the reaction CH3CH2I* → C2H5* + I* on Mo(110) precovered with 1.8 CH2CHCHCH2 per nm², 1.12 nm² cell; rev-vdW-DF2 (remark: the layer has a lower arrangement that the search missed; the saddle is mainly another motion than the bond's breaking; further bonds break past the saddle); C-I distance in the transition state (breaking bond) 2.43 Å; magnitude of the transition state's imaginary frequency (rigid slab) 170 cm-1; net Bader charge on the adsorbate in the transition state -0.30 e; zero-point correction to the forward barrier -0.04 eV